ωB97M-V//PBE0-D3(BJ) gives the gas-phase reaction SnH2(py) → SnH2 + pyridine (py: pyridine) (remark: not checked against measurements) a ΔH_diss(298 K) of the bond of 91.2 kJ/mol, a Gibbs free energy change of the reaction at 298 K and 1 bar of 52 kJ/mol, a Gibbs free energy change of the reaction at 500 K and 1 bar of 24 kJ/mol and a Gibbs free energy change of the reaction at 700 K and 1 bar of -4 kJ/mol. scalar-relativistic MP2 gives a free pair of neutral gallium and indium atoms (lowest electronic state found, relative to the separate atoms) (remark: not checked against measurements) a V(r = 2.4 Å) of -0.999 eV. DFT-r2SCAN predicts that an ordered alloy with boron at a site fraction x = 1/8 on the silicon sublattice of Si (silicon) [Fd-3m, cubic] (neutral Si7B cell of symmetry P-43m, in tension along [111], other stresses relaxed) has a length of the most stretched Si–B bond at 12.5% tensile strain of 2.261 angstrom, a length of the most stretched Si–B bond at 15% tensile strain of 2.343 angstrom, a length of the most stretched Si–B bond at 17.5% tensile strain of 2.478 angstrom, a length of the most stretched Si–B bond at 18.2% tensile strain of 2.538 angstrom, a length of the most stretched Si–B bond at 18.8% tensile strain of 2.574 angstrom and a length of the most stretched Si–B bond at 19.4% tensile strain of 2.656 angstrom. DFT-r2SCAN gives Ti at the Σ3 (112)[1-10] symmetric tilt grain boundary in fcc Cu (substituting on the most compressed Cu site, one solute atom per 0.63 nm²) (remark: this method missed its lab check) a segregation energy relative to a substitutional site in bulk Cu (negative = favorable segregation) of 0.33 eV. r2SCAN+rVV10//rev-vdW-DF2 gives the surface reaction (CH3)2NNH2_ads → N(CH3)2_ads + NH2_ads over Ru(0001) (remark: the same calculation in rev-vdW-DF2 missed its lab check) an activation barrier relative to the adsorbed reactant of 0.44 eV and an ETS − E(gas-phase reactant) of -1.63 eV. r2SCAN+rVV10 predicts that the reaction Si-O + HF → Si-F + H-O of one molecule with one Si-O bond in phosphosilicate glass with one P to eight Si (modelled as Si32P4O74) (at one 1.61 Å bond picked as typical, with the attacked Si bonded to 4 O, and the leaving O to 2 Si at an angle of 162° to the bond) (remark: the glass is a bond-switching model) has a calculated supercell bandgap at the Γ point prior to insertion of the molecule of 5.77 eV, a calculated Eg(Γ) of the cell in the reactant complex of 5.79 eV and a calculated band gap Eg of the simulation cell (Γ point, product) of 5.81 eV. transition-state theory on RPBE//r2SCAN+rVV10 gives the reaction N-SiH2I* + NH3 → N-SiH2(NH2)* + HI (co-reactant's ligand exchange; following N-H* + SiH2I2 → N-SiH2I* + HI; the grafted Si is bonded to one NH of the surface) on β-Si3N4(0001) surface with 6.0 NH2/nm² and 6.0 NH/nm² (1.50 nm² cell) (remark: r2SCAN+rVV10 missed its lab check on barriers; the products lie above the transition state) a base-10 logarithm of the per-site rate (s⁻¹, per free site) of barrier crossing from the gas at 1 Torr and 100 °C of -5.4, a base-10 logarithm of the per-site rate (s⁻¹, per free site) of barrier crossing from the gas at 1 Torr and 200 °C of -3.9, a base-10 logarithm of the per-site rate (s⁻¹, per free site) of barrier crossing from the gas at 1 Torr and 300 °C of -2.8 and a base-10 logarithm of the per-site rate (s⁻¹, per free site) of barrier crossing from the gas at 1 Torr and 400 °C of -2.1. ωB97X-D3(BJ) gives gaseous SnH3(NMe2)⁻ (doublet, anion of: (dimethylamido)trihydridotin) (remark: the ion is at best metastable) a zero-point energy correction of 2.663 eV. PBEsol ΔSCF on r2SCAN+rVV10 geometries predicts that a C atom (in C3H9Si; bonded to 3 H and Si; one of 3 alike) of the adsorbed product of the step SiMe3(NMe2) → SiMe3* + NMe2* on bare (010) β-Ga2O3 (coverage 0.73 per nm²) (remark: its lab check passed, but had no case like this; the surface is metastable, as it has a lower form; the product may have lower forms) has a C 1s BE (vs. E_vac of the adsorbate-free surface, one-point calibration to experiment) of 289.92 eV. PBE0-D3(BJ) gives the gas-phase reaction AsH2(tBu) + NH3 → AsH(tBu)(NH2) + H2 (remark: not checked against measurements; the barrier from the reactants' complex may be much higher) a single-step enthalpy barrier at 298 K from separated reactants of 212.6 kJ/mol and an activation entropy at 298 K and 1 bar for a single step, relative to separated reactants of -155 J/(mol K). DFT-HSE06 predicts that a Ce-for-Zr substitution in monoclinic zirconium dioxide [P2_1/c, monoclinic] (remark: less sure for a partly filled d or f shell; the carriers may be the host's own; a charge may not be stable; the host's gap may be too narrow; not checked against measurements) has a (+2/0) defect level above the top of the valence band of 0.57 eV and a (+2/0) defect level below the bottom of the conduction band of 4.69 eV. HSE06 + transition-state theory with a kT/h prefactor predicts that oxygen vacancy (V_O) close to the interface between amorphous HfO2 and amorphous InGaZnO4 (6.7 Å into the amorphous InGaZnO4 from interface 2, total charge +2, reaction: H in the O vacancy + H on a nearby anion → the vacancy + H2) (remark: one path at one site in one model; the reactants have a lower arrangement; not checked against measurements) has a log10(kf/s⁻¹) with zero-point energy correction at 125 °C of -1.7 and a log10(kf/s⁻¹) with zero-point energy correction at 400 °C of 4.5. scalar-relativistic CCSD(T) predicts that a free pair of neutral cobalt and ruthenium atoms (lowest electronic state found, relative to the separate atoms) (remark: not checked against measurements) has a V(r = 0.7 Å) of 541.1 eV, a V(r = 0.8 Å) of 304.1 eV, a V(r = 1.1 Å) of 61.88 eV, a V(r = 1.2 Å) of 35.90 eV, a V(r = 1.3 Å) of 20.50 eV and a V(r = 1.5 Å) of 6.075 eV. r2SCAN+rVV10 gives a surface Si atom (bonded to 2 Si and 4 Ti, and to B of the adsorbate; 0.1 Å below the adsorbate-free surface's top heavy atom) beside intact adsorbed BCl3 on clean C54 TiSi2(001) surface (coverage 0.64 per nm²) (remark: the thin slab distorts; the surface is metastable, as it has a lower form) a smallest bond length d(Si–Si) of 2.47 angstrom, a longest Si–Si bond length of 2.58 angstrom, a shortest Si-Ti bond distance of 2.56 angstrom, a Si-Ti bond length (max) of 2.82 angstrom and a Si–B(ads) bond length of 2.01 angstrom. DFT-HSE06 gives fluorine substituting for oxygen in amorphous indium gallium zinc oxide (In:Ga:Zn = 10:1:1) (at an O site originally bonded to In at 2.08 Å, Zn at 2.09 Å, In at 2.11 Å, In at 2.52 Å) (remark: a learned potential made the glass; not checked against measurements; one site in one model; may include the glass's own relaxation; the ion has left its site, so it's more like an interstitial near a neutral vacancy) a (+1/-1) defect level below the bottom of the conduction band of -1.03 eV. ωB97M-V//ωB97X-D3(BJ) predicts that O-atom loss on electron ionization of gaseous TaO2(OH) (products: TaO(OH)⁺ + O + 2 e⁻) (remark: not checked against measurements) has a 0 K thermochemical threshold energy of 14.19 eV. PBEsol + Boltzmann transport with a constant mean free path predicts that LaNi4Si [Cmmm, orthorhombic] (r2SCAN structure, axes c < a < b) (remark: the same calculation in r2SCAN missed its lab check) has an ordinary RH at 295 K (H ∥ a, low-field limit, negative if electron-like) of -0.910 ×10⁻¹⁰ m³/C, an ordinary low-field Hall coefficient RH for B ∥ b at 295 K (negative for electrons) of 0.642 ×10⁻¹⁰ m³/C, a weak-field ordinary Hall constant at 295 K for a c-axis field (positive if hole-like) of -2.46 ×10⁻¹⁰ m³/C and a direction-averaged initial slope dρ_H/dB of the ordinary Hall resistivity at 295 K (negative if electron-like) of -0.908 ×10⁻¹⁰ m³/C. transition-state theory on r2SCAN+rVV10 predicts that WCl5 adsorbed on bare W(110) (1.13 nm² cell, gas at 10 Pa) (remark: a lower, reacted state exists) has a log10 of the equilibrium fractional coverage by the intact molecule at 250 °C, ignoring reactions of 0.0. r2SCAN+rVV10 predicts that a 4-atom nickel cluster supported on bare β-Mo2N(001) (lowest form found, unreacted with the surface) (remark: this method missed its lab check; the slab's magnetism may be an artefact) has an energy gain per atom on clustering of isolated adatoms (positive if clustering is favourable) of 0.20 eV, a formation energy per atom with respect to bulk metal of 0.59 eV, an average binding energy per atom of the supported cluster, free-atom reference (positive = bound) of 4.25 eV and a ΔE of fission into supported clusters of size 2 and 2 of 1.12 eV. r2SCAN on HSE06 geometries gives the vacancy–Ge complex (v_Al–Ge_Al) in alpha-aluminum oxide (charge -1, spin 1/2, about C1 symmetry, nucleus: Ge with 6 O at 1.84 to 1.95 Å, part of the defect, 5.46 Å from the atom with the most spin) an e²qQ/h of ⁷³Ge of -7.46 MHz and an atomic spin population (Voronoi partitioning) of 0.000 electrons. r2SCAN+rVV10 predicts that one Bi atom on a substrate-free 1H-MoTe2 single layer with an isolated Te vacancy in the upper atomic plane of Te (where it lands from above, in a periodic sheet of 62 atoms) has a HOMO level, with the atom-side vacuum level as zero of -5.03 eV and a lowest unoccupied level relative to vacuum on the atom side of -4.79 eV. rev-vdW-DF2 gives an adsorbed bismuth cluster of 2 atoms on single-layer WSe2 (lowest form found, unreacted with the surface) (remark: the same calculation in r2SCAN+rVV10 missed its lab check) an energy gain per atom on clustering of isolated adatoms (positive if clustering is favourable) of 1.34 eV, a dissociation energy for loss of one atom as an isolated adatom of 2.67 eV and an average binding energy per atom of the supported cluster, free-atom reference (positive = bound) of 1.67 eV. DFT-r2SCAN predicts that an additional tin atom in the amorphous Ru37Ta37N26 matrix (relaxed from the largest voids, mean over sites) (remark: not checked against measurements; a learned potential made the glass) has a solution energy referenced to bulk Sn of 1.89 eV. PBE0-D3(BJ)//ωB97X-D3(BJ) gives dissociative electron ionisation of an isolated MoF3Cl molecule giving neutral MoF3, Cl⁺ and 2 outgoing electrons (remark: not checked against measurements) a 0 K thermochemical threshold energy of 16.29 eV.